With r2SCAN+rVV10, we obtain for Pmc21 AlInN2(010) [wurtzite (10-10)] on P63mc GaN(10-10) a work of interfacial separation of 4.10 J m⁻², a d_min (film–substrate) of 1.96 Å and an interface dipole of -0.697 eV.
With r2SCAN+rVV10, we obtain for ZnAl2Te4(100) grown on cubic CdS(100) a work of interfacial separation of 1.61 J m⁻², a d_min (film–substrate) of 2.22 Å and an interface dipole of -0.566 eV.
Calculations on hexagonal MoS2(0001) deposited on CaHBr(001) with r2SCAN+rVV10 with HSE06 band edges yield a valence band discontinuity ΔE_v (positive if higher in MoS2) of 1.72 eV and a conduction band discontinuity ΔE_c (positive if higher in MoS2) of -1.98 eV.
Calculations on a NbSi2/BeTe(110) Schottky junction with r2SCAN with HSE06 band edges (remark: this method failed a lab check: a barrier's change between two contacts on one III–V crystal; this method failed a lab check: a barrier's change between two nitrides or other such compounds on Si or Ge) yield a φ_Bn of 1.81 eV and a φ_Bp of 0.596 eV.
Calculations on La2BiO2(101) grown on CaPtO3(010) with r2SCAN+rVV10 yield a d_min (film–substrate) of 2.21 Å and an interface dipole of -5.73 eV.
With r2SCAN+rVV10, we obtain for P63/mmc AuSn(10-10) on P-3m1 BaMg2P2(10-11) a d_min (film–substrate) of 2.62 Å and an interface dipole of 1.44 eV.
With HSE06+SOC, we obtain for the junction between AlGaN (Al content 18.75%) and GaN on a (10−10) Al0.1875Ga0.8125N substrate a conduction band discontinuity ΔE_c (positive if higher in GaN) of -0.186 eV, a calculated band gap of Al0.1875Ga0.8125N of 3.62 eV and a calculated band gap of GaN of 3.29 eV.
Calculations on the junction between CdTe and ZnMgTe (Zn content 12.5%) on a (001) Zn0.0625Mg0.9375Te substrate with HSE06+SOC yield a conduction band discontinuity ΔE_c (positive if higher in Zn0.125Mg0.875Te) of 0.912 eV, a valence band discontinuity ΔE_v (positive if higher in CdTe) of 0.647 eV, a calculated band gap of CdTe of 1.25 eV and a calculated band gap of Zn0.125Mg0.875Te of 2.81 eV.
With r2SCAN+rVV10, we obtain for I-43d Sc4C3(100) on I41/a CaMoO4(001) a work of interfacial separation of 1.67 J m⁻², a d_min (film–substrate) of 1.98 Å and an interface dipole of -0.648 eV.
With r2SCAN+rVV10 with HSE06 band edges, we obtain for 1L-PtTe2/1L-WS2 (remark: this method failed a lab check: barrier for holes) a valence band discontinuity ΔE_v (positive if higher in WS2) of -1.26 eV.
Calculations on hexagonal CdS(11-20) grown on Al2TiO5(011) with r2SCAN+rVV10 yield a work of interfacial separation of 0.381 J m⁻², a d_min (film–substrate) of 2.33 Å and an interface dipole of 0.819 eV.
With r2SCAN+rVV10, we obtain for P63/mmc Ti(0001) on Pnma YScO3(100) a d_min (film–substrate) of 1.90 Å and an interface dipole of 2.24 eV.
With r2SCAN+rVV10 with HSE06 band edges, we obtain for V2GaC(0001)/GeAsSe(001) (remark: this method failed a lab check: a barrier's change between two metals on one substrate) a φ_Bn of 1.19 eV and a φ_Bp of 1.09 eV.
Calculations on BaHBr(101) deposited on AlAs(110) with r2SCAN+rVV10 with HSE06 band edges yield a valence band discontinuity ΔE_v (positive if higher in BaHBr) of -2.15 eV and a conduction band discontinuity ΔE_c (positive if higher in BaHBr) of -0.0469 eV.
Calculations on 1L-WSTe/1L-InSe with r2SCAN+rVV10 with HSE06 band edges (remark: this method failed a lab check: barrier for holes) yield a valence band discontinuity ΔE_v (positive if higher in InSe) of -1.76 eV.
Calculations on FePt(100) grown on NaAlF4(010) with r2SCAN+rVV10 yield a d_min (film–substrate) of 2.47 Å and an interface dipole of 1.64 eV.
With HSE06+SOC, we obtain for the junction between In0.75Al0.25As0.3125P0.125Sb0.5625 and HgMgTe (Hg content 31.25%) on a (110) MgSe0.1875Te0.8125 substrate a valence band discontinuity ΔE_v (positive if higher in In0.75Al0.25As0.3125P0.125Sb0.5625) of 0.642 eV, a calculated band gap of In0.75Al0.25As0.3125P0.125Sb0.5625 of 0.211 eV and a calculated band gap of Hg0.3125Mg0.6875Te of 1.59 eV.
Calculations on Sb2Te2Se on Bi2Te2Se with r2SCAN+rVV10 yield an interlayer binding energy of 14.8 meV/Å², a van der Waals gap of 3.59 Å and an interface dipole of -0.00324 eV.
Calculations on cubic TaN(100) grown on Cu(100), fit 3 with r2SCAN+rVV10 yield a work of interfacial separation of 2.53 J m⁻², a d_min (film–substrate) of 2.28 Å and a junction contact potential of -1.85 eV.
Calculations on Pnma Sr3GeO(100) on P2/c MgWO4(110) with r2SCAN+rVV10 yield a work of interfacial separation of 1.22 J m⁻², a d_min (film–substrate) of 2.45 Å and an interface dipole of -1.73 eV.
Calculations on La3BiO6 (lanthanum bismuth oxide) (P21/m, monoclinic) with HSE06 yield a calculated smallest valence-to-conduction band separation at the same k-point of 3.93 eV.
Calculations on Au(111) grown on Ba2MgWO6(111) with r2SCAN+rVV10 yield a d_min (film–substrate) of 2.75 Å and an interface dipole of 1.84 eV.
Calculations on Fe3Al2Si4(001) grown on WC(10-10), fit 2 with r2SCAN+rVV10 yield a work of interfacial separation of 4.14 J m⁻², a d_min (film–substrate) of 1.97 Å and a junction contact potential of -1.37 eV.
Calculations on Au(110)/CuBr(110) with r2SCAN+rVV10 with HSE06 band edges (remark: this method failed a lab check: a barrier's change between two metals on one substrate) yield a φ_Bn of 1.29 eV and a φ_Bp of 0.892 eV.